Task: estimate the PBEsol ΔSCF on r2SCAN+rVV10 geometries result for a surface Al atom (bonded to F and 4 O, and to O of the adsorbate; 1.7 Å below the adsorbate-free surface's top heavy atom) beside intact adsorbed EtOH on amorphous Al2O3 with 7.2 F per nm² (coverage 0.90 per nm²) (remark: its lab check passed, but had no case like this; one small patch, and a learned potential made the glass; the surface is metastable, as it has a lower form; its calibration, in a metal, may not carry over).
Answer: E$_{B}$(Al 2p3/2) (adsorbate-free surface E$_{vac}$ = 0, calibrated to one experimental line) 81.57 eV